First-principles data

compound  space group  method  result
Sc7O2N5  Immm, No. 71  r²SCAN  spectral width of the transparent region above the lowest plasmon frequency 1.12 eV; width of the spectral range with hyperbolic behavior 0.00 eV; chroma √(a*² + b*²) 46; lightness in CIE L*a*b* colour space 29; red–green coordinate a* 41; yellowness (b*) -21
Bi2Hg4TaF12  P1  r²SCAN+rVV10  spectral width of the transparent region above the lowest plasmon frequency 2.12 eV; width of the spectral range with hyperbolic behavior 2.73 eV; chroma √(a*² + b*²) 15; lightness in CIE L*a*b* colour space 73; red–green coordinate a* -1; yellowness (b*) 15
Si7C8P  F-43m, No. 216  r²SCAN  spectral width of the transparent region above the lowest plasmon frequency 0.16 eV; width of the spectral range with hyperbolic behavior 0.00 eV; chroma √(a*² + b*²) 28; lightness in CIE L*a*b* colour space 37; red–green coordinate a* 24; yellowness (b*) -14
LiTiO2  Fd-3m, No. 227  r²SCAN  spectral width of the transparent region above the lowest plasmon frequency 2.21 eV; chroma √(a*² + b*²) 66; lightness in CIE L*a*b* colour space 47; red–green coordinate a* 54; yellowness (b*) 37; minimum plasma energy over polarizations 1.19 eV
Ba7Sn4Sb3O21  R-3m  r²SCAN+rVV10  spectral width of the transparent region above the lowest plasmon frequency 3.28 eV; width of the spectral range with hyperbolic behavior 0.00 eV; chroma √(a*² + b*²) 20; lightness in CIE L*a*b* colour space 18; red–green coordinate a* 14; yellowness (b*) -14
CaAg6Mg2Ge4O12  C2/m, No. 12  r²SCAN  spectral width of the transparent region above the lowest plasmon frequency 1.47 eV; width of the spectral range with hyperbolic behavior 1.74 eV; chroma √(a*² + b*²) 49; lightness in CIE L*a*b* colour space 47; red–green coordinate a* 46; yellowness (b*) 15
Sr3NdGe4O12  P4/mmm, No. 123  r²SCAN+rVV10  spectral width of the transparent region above the lowest plasmon frequency 4.36 eV; width of the spectral range with hyperbolic behavior 0.00 eV; chroma √(a*² + b*²) 21; lightness in CIE L*a*b* colour space 17; red–green coordinate a* -4; yellowness (b*) -21
HfAl3C3  P6_3/mmc, No. 194  r²SCAN  spectral width of the transparent region above the lowest plasmon frequency 0.43 eV; width of the spectral range with hyperbolic behavior 1.37 eV; chroma √(a*² + b*²) 14; lightness in CIE L*a*b* colour space 53; red–green coordinate a* -3; yellowness (b*) -14
Mg2PtAuSnSb  R3m, No. 160  r²SCAN+rVV10  spectral width of the transparent region above the lowest plasmon frequency 0.00 eV; width of the spectral range with hyperbolic behavior 0.00 eV; chroma √(a*² + b*²) 37; lightness in CIE L*a*b* colour space 59; red–green coordinate a* 37; yellowness (b*) -5
Cs8Rb3O4  P-3m1, No. 164  r²SCAN  spectral width of the transparent region above the lowest plasmon frequency 0.00 eV; width of the spectral range with hyperbolic behavior 0.63 eV; chroma √(a*² + b*²) 30; lightness in CIE L*a*b* colour space 51; red–green coordinate a* -5; yellowness (b*) 30
Sc3Se4  Cmmm, No. 65  r²SCAN  spectral width of the transparent region above the lowest plasmon frequency 0.02 eV; width of the spectral range with hyperbolic behavior 0.03 eV; chroma √(a*² + b*²) 9; lightness in CIE L*a*b* colour space 59; red–green coordinate a* -5; yellowness (b*) -8
In6SnS8  Fm-3m, No. 225  r²SCAN+rVV10  spectral width of the transparent region above the lowest plasmon frequency 0.51 eV; width of the spectral range with hyperbolic behavior 0.00 eV; chroma √(a*² + b*²) 38; lightness in CIE L*a*b* colour space 40; red–green coordinate a* 27; yellowness (b*) -27
Ca2YC6  C2/m, No. 12  r²SCAN  spectral width of the transparent region above the lowest plasmon frequency 1.27 eV; width of the spectral range with hyperbolic behavior 0.00 eV; chroma √(a*² + b*²) 42; lightness in CIE L*a*b* colour space 28; red–green coordinate a* 42; yellowness (b*) 1
Na2Al2GeSb  P4mm, No. 99  r²SCAN  spectral width of the transparent region above the lowest plasmon frequency 0.00 eV; width of the spectral range with hyperbolic behavior 0.50 eV; chroma √(a*² + b*²) 14; lightness in CIE L*a*b* colour space 67; red–green coordinate a* -8; yellowness (b*) -11
K7WMo7O24  R3m, No. 160  r²SCAN  spectral width of the transparent region above the lowest plasmon frequency 1.15 eV; width of the spectral range with hyperbolic behavior 0.00 eV; chroma √(a*² + b*²) 69; lightness in CIE L*a*b* colour space 42; red–green coordinate a* 68; yellowness (b*) 10
Li3Y13O10N6  P4/mmm  r²SCAN  spectral width of the transparent region above the lowest plasmon frequency 1.50 eV; width of the spectral range with hyperbolic behavior 0.00 eV; chroma √(a*² + b*²) 31; lightness in CIE L*a*b* colour space 37; red–green coordinate a* 23; yellowness (b*) 21
DyMg2S3  P-3m1, No. 164  r²SCAN+rVV10  spectral width of the transparent region above the lowest plasmon frequency 0.21 eV; width of the spectral range with hyperbolic behavior 1.08 eV; chroma √(a*² + b*²) 10; lightness in CIE L*a*b* colour space 43; red–green coordinate a* 10; yellowness (b*) -3
Li2AuSn  F-43m, No. 216  r²SCAN  spectral width of the transparent region above the lowest plasmon frequency 0.18 eV; width of the spectral range with hyperbolic behavior 0.00 eV; chroma √(a*² + b*²) 51; lightness in CIE L*a*b* colour space 67; red–green coordinate a* 49; yellowness (b*) 14
MgZr2N3  C2/m, No. 12  r²SCAN  spectral width of the transparent region above the lowest plasmon frequency 0.00 eV; width of the spectral range with hyperbolic behavior 0.00 eV; chroma √(a*² + b*²) 28; lightness in CIE L*a*b* colour space 37; red–green coordinate a* 15; yellowness (b*) -24
SrAg6Al4Ge2O12  Cm, No. 8  r²SCAN  spectral width of the transparent region above the lowest plasmon frequency 1.57 eV; width of the spectral range with hyperbolic behavior 1.83 eV; chroma √(a*² + b*²) 54; lightness in CIE L*a*b* colour space 56; red–green coordinate a* 44; yellowness (b*) 33
MgNbO3  R3c, No. 161  r²SCAN  spectral width of the transparent region above the lowest plasmon frequency 2.79 eV; width of the spectral range with hyperbolic behavior 0.09 eV; chroma √(a*² + b*²) 40; lightness in CIE L*a*b* colour space 25; red–green coordinate a* 38; yellowness (b*) -13
Ca3Sc4O8  Cmcm, No. 63  r²SCAN  spectral width of the transparent region above the lowest plasmon frequency 3.13 eV; width of the spectral range with hyperbolic behavior 0.63 eV; chroma √(a*² + b*²) 50; lightness in CIE L*a*b* colour space 32; red–green coordinate a* 49; yellowness (b*) 13
MgTaN2  R-3m  r²SCAN  spectral width of the transparent region above the lowest plasmon frequency 0.45 eV; width of the spectral range with hyperbolic behavior 1.03 eV; chroma √(a*² + b*²) 46; lightness in CIE L*a*b* colour space 58; red–green coordinate a* 45; yellowness (b*) 10
Sc11TiO16  I4/mmm, No. 139  r²SCAN  spectral width of the transparent region above the lowest plasmon frequency 0.70 eV; width of the spectral range with hyperbolic behavior 0.10 eV; chroma √(a*² + b*²) 78; lightness in CIE L*a*b* colour space 66; red–green coordinate a* 30; yellowness (b*) 71
Sn2S3  R-3m, No. 166  r²SCAN  spectral width of the transparent region above the lowest plasmon frequency 0.00 eV; width of the spectral range with hyperbolic behavior 0.00 eV; chroma √(a*² + b*²) 10; lightness in CIE L*a*b* colour space 61; red–green coordinate a* 0.00; yellowness (b*) -10
AcTa2O6  P4/mmm, No. 123  r²SCAN  spectral width of the transparent region above the lowest plasmon frequency 3.17 eV; width of the spectral range with hyperbolic behavior 0.26 eV; chroma √(a*² + b*²) 14; lightness in CIE L*a*b* colour space 26; red–green coordinate a* 4; yellowness (b*) -14
W6O15N  Cm, No. 8  r²SCAN  spectral width of the transparent region above the lowest plasmon frequency 1.03 eV; width of the spectral range with hyperbolic behavior 0.38 eV; chroma √(a*² + b*²) 30; lightness in CIE L*a*b* colour space 53; red–green coordinate a* 15; yellowness (b*) 25
Ag2AlO2  R-3m  r²SCAN  spectral width of the transparent region above the lowest plasmon frequency 0.26 eV; width of the spectral range with hyperbolic behavior 1.21 eV; chroma √(a*² + b*²) 8; lightness in CIE L*a*b* colour space 50; red–green coordinate a* -5; yellowness (b*) -6
Ba13O12  I4/m, No. 87  r²SCAN  spectral width of the transparent region above the lowest plasmon frequency 3.40 eV; width of the spectral range with hyperbolic behavior 0.41 eV; chroma √(a*² + b*²) 7; lightness in CIE L*a*b* colour space 37; red–green coordinate a* -1; yellowness (b*) -7
Na2Ca2N  R-3m, No. 166  r²SCAN+rVV10  spectral width of the transparent region above the lowest plasmon frequency 0.00 eV; width of the spectral range with hyperbolic behavior 0.28 eV; chroma √(a*² + b*²) 26; lightness in CIE L*a*b* colour space 80; red–green coordinate a* 0.00; yellowness (b*) 26
In3W5O15  P4/mbm  r²SCAN  spectral width of the transparent region above the lowest plasmon frequency 0.00 eV; width of the spectral range with hyperbolic behavior 0.00 eV; chroma √(a*² + b*²) 10; lightness in CIE L*a*b* colour space 43; red–green coordinate a* 1; yellowness (b*) -10
CaY3O2N2  P3m1, No. 156  r²SCAN  spectral width of the transparent region above the lowest plasmon frequency 0.58 eV; width of the spectral range with hyperbolic behavior 0.53 eV; chroma √(a*² + b*²) 5; lightness in CIE L*a*b* colour space 47; red–green coordinate a* 1; yellowness (b*) -5